{"compound": "Ru2GaGe", "space_group": "Fm-3m, #225", "method": "HSE06", "remark": "without LO-TO splitting", "highest zone-center phonon frequency [cm⁻¹]": 227}
{"compound": "Ti3NbPd2", "space_group": "P4/mmm, #123", "method": "PET-OMat-S (machine-learned potential)", "remark": "without LO-TO splitting", "highest zone-center phonon frequency [cm⁻¹]": 266}
{"compound": "CaMg2Ag2", "space_group": "I4/mmm, #139", "method": "N12", "remark": "without LO-TO splitting", "highest zone-center phonon frequency [cm⁻¹]": 278}
{"compound": "stannite-type Cu2ZnGeS4", "system": "-0.5% biaxial strain in the (001) plane", "method": "CHGNet 0.3.0 (machine-learned potential)", "remark": "without LO-TO splitting", "highest zone-center phonon frequency [cm⁻¹]": 275}
{"compound": "Cu2InAlS2Se2", "space_group": "P1, #1", "method": "PBEsol", "remark": "without LO-TO splitting", "highest zone-center phonon frequency [cm⁻¹]": 413}
{"compound": "HfZrPtSe6", "space_group": "P3m1, #156", "system": "+1.12% shear strain between [11-20] and [1-100]", "method": "rVV10", "remark": "without LO-TO splitting", "highest zone-center phonon frequency [cm⁻¹]": 246}
{"compound": "Ni4Ga3Ge", "space_group": "P4/mmm, #123", "method": "SevenNet-l3i5 (machine-learned potential)", "remark": "doubtful: it relaxed to a cell whose proportions differ from the given one's by over 8%; without LO-TO splitting", "highest zone-center phonon frequency [cm⁻¹]": 216}
{"compound": "D022 NbAl3", "space_group": "I4/mmm, #139", "method": "PET-OMAD-S (machine-learned potential)", "remark": "without LO-TO splitting", "highest zone-center phonon frequency [cm⁻¹]": 337}